First-principles data

| crystal | space group | system | functional | remark | isotropic ²⁵Mg hyperfine coupling a [MHz] | axial ²⁵Mg hyperfine coupling b (A∥ = a + 2b) [MHz] |
|---|---|---|---|---|---|---|
| θ-Al2O3 | C2/m | F on O's site next to Mg on Al's site, charge +1, spin 1/2, on the O site with 3 Al at a mean 1.83 Å and the Al site with 6 O at a mean 1.93 Å, about C1 symmetry, nucleus: Mg with 5 O at 1.93 to 2.10 Å and 1 F at 2.13 Å, part of the defect, 2.1 Å from the atom with the most spin | PBEsol on HSE06 geometries | HSE06, which gave the structure, may spread the hole too far; the isotropic part lacks core polarization | 1.51 | -0.13 |
| periclase (MgO) | - | Ga_Mg–Ga_Mg pair, charge +1, spin 1/2, about C2v symmetry, nucleus: Mg with 6 O at 2.05 to 2.13 Å, 4.32 Å from the atom with the most spin, mean of 2 alike | HSE06 | this charge is never the stable one; the isotropic part lacks core polarization | -6.87 | -0.30 |
| baddeleyite-type HfO2 | - | Li_i–Mg_Hf pair, charge 0, spin 1/2, about C1 symmetry, nucleus: Mg with 6 O at 2.01 to 2.27 Å and 1 Li at 2.35 Å, part of the defect, 2.26 Å from the atom with the most spin | DD-PBE0 on HSE06 geometries | this charge is never the stable one; the isotropic part lacks core polarization | 1.59 | -0.22 |
| beta-Ga2O3 | C2/m | In on Ga's site next to Mg on Ga's site, charge +1, spin 1, on the Ga site with 6 O at a mean 2.00 Å and the Ga site with 6 O at a mean 2.00 Å, about C1 symmetry, nucleus: Mg with 6 O at 1.96 to 2.15 Å, part of the defect, 2.15 Å from the atom with the most spin | PBEsol on HSE06 geometries | the isotropic part lacks core polarization | 1.67 | 0.05 |